DFT results

ZnSi (space group R-3m)
functional: DFT-PBEsol
lowest zone-center optical phonon frequency (negative if imaginary): -74.86 cm^-1